At the r²SCAN level, GaMg7 (P-6m2) shows a L* (CIELAB colour) of 95, a CIELAB a* (+ red, − green) of 0.00, a CIE b* of 0.00 and a CIELAB chroma C* of 0.00.
At the r²SCAN level, CFe14La2 (P42/mnm) shows a μ_C of -0.19 μ_B.
According to r2SCAN+rVV10, C4H5IN4O2 (P-1) has a me* (16° from [100]) of 4.3 m₀, a me* at 12° from b of 6.9 m₀ and a me* at 13° from the ab-plane normal of 12 m₀.
According to HSE, F6K2PdTl (C2/m) has a magnitude of the largest Pd magnetic moment within atomic spheres of 0.61 μ_B and a magnitude of the largest F magnetic moment within atomic spheres of 0.11 μ_B.